DFT results

Cs4HTeI in I4mm, #107 / r²SCAN+rVV10 / principal EFG component Vzz at the H site -0.05 ×10²¹ V/m² / quadrupole asymmetry parameter for hydrogen 0.00 / magnitude of the H quadrupole coupling constant 0.0035 MHz / H NQR frequency ν_NQR (highest line) 0.0026 MHz / principal EFG component Vzz at the Te site -1.98 ×10²¹ V/m² / quadrupole asymmetry parameter for tellurium 0.00
RbCa2ReN4 in Pmn21, #31 / DFT-r2SCAN / principal EFG component Vzz at the Rb site 3.98 ×10²¹ V/m² / quadrupole asymmetry parameter for rubidium 0.07 / magnitude of the Rb quadrupole coupling constant 12.8 MHz / Rb NQR frequency ν_NQR (highest line) 6.42 MHz / principal EFG component Vzz at the Ca site -3.03 ×10²¹ V/m² / quadrupole asymmetry parameter for calcium 0.94
RuRh8 in I4/mmm, #139 / DFT-r2SCAN / principal EFG component Vzz at the Ru site -0.27 ×10²¹ V/m² / quadrupole asymmetry parameter for ruthenium 0.00 / magnitude of the Ru quadrupole coupling constant 3.01 MHz / Ru NQR frequency ν_NQR (highest line) 0.902 MHz
Zr2Ta3Si4 in P21/c, #14 / DFT-r2SCAN / principal EFG component Vzz at the Zr site 2.34 ×10²¹ V/m² / quadrupole asymmetry parameter for zirconium 0.74 / magnitude of the Zr quadrupole coupling constant 9.98 MHz / Zr NQR frequency ν_NQR (highest line) 2.75 MHz
TbPS in Pnma, #62 / DFT-r2SCAN / principal EFG component Vzz at the P site -11.3 ×10²¹ V/m² / quadrupole asymmetry parameter for phosphorus 0.60
KTl2CrCl6 in P21/c, #14 / r²SCAN+U+rVV10 / principal EFG component Vzz at the Cr site 0.145 ×10²¹ V/m² / quadrupole asymmetry parameter for chromium 0.67 / magnitude of the Cr quadrupole coupling constant 0.526 MHz / Cr NQR frequency ν_NQR (highest line) 0.282 MHz
Rh4SnGe3 in Pm, #6 / DFT-r2SCAN / principal EFG component Vzz at the Sn site -11.1 ×10²¹ V/m² / quadrupole asymmetry parameter for tin 0.28
K4UO5 in P-1, #2 / DFT-r2SCAN / principal EFG component Vzz at the U site -18.0 ×10²¹ V/m² / quadrupole asymmetry parameter for uranium 0.53
CaSnB12 in Fm-3m, #225 / DFT-r2SCAN / principal EFG component Vzz at the Ca site 0.00 ×10²¹ V/m² / principal EFG component Vzz at the Sn site 0.00 ×10²¹ V/m² / principal EFG component Vzz at the B site -1.29 ×10²¹ V/m² / quadrupole asymmetry parameter for boron 0.03 / magnitude of the B quadrupole coupling constant 1.26 MHz / B NQR frequency ν_NQR (highest line) 0.632 MHz
chalcostibite copper antimony disulfide / r²SCAN+rVV10 / principal EFG component Vzz at the Cu site -0.76 ×10²¹ V/m² / quadrupole asymmetry parameter for copper 0.67 / magnitude of the Cu quadrupole coupling constant 4.02 MHz / Cu NQR frequency ν_NQR (highest line) 2.15 MHz / principal EFG component Vzz at the Sb site -24.5 ×10²¹ V/m² / quadrupole asymmetry parameter for antimony 0.11
Rb2TlTcI8 in P2/m, #10 / r²SCAN+rVV10 / principal EFG component Vzz at the Rb site -4.19 ×10²¹ V/m² / quadrupole asymmetry parameter for rubidium 0.17 / magnitude of the Rb quadrupole coupling constant 13.5 MHz / Rb NQR frequency ν_NQR (highest line) 6.79 MHz / principal EFG component Vzz at the Tl site 12.5 ×10²¹ V/m² / quadrupole asymmetry parameter for thallium 0.53
Tl2YAcSe4 in P2/m, #10 / r²SCAN+rVV10 / principal EFG component Vzz at the Y site 1.91 ×10²¹ V/m² / quadrupole asymmetry parameter for yttrium 0.35 / principal EFG component Vzz at the Ac site 10.7 ×10²¹ V/m² / quadrupole asymmetry parameter for actinium 0.88